Q: What does rev-vdW-DF2 give for substitutional Nb at the Cu site 3.5 Å below the Al-terminated θ-CuAl$_{2}$(001) surface (remark: this method missed its lab check on pure metals; a whole plane shifted sideways, so it may depend on the slab's size)?
A: The substitution energy of Nb for Cu relative to bulk Nb and bulk Cu is 1.64 eV.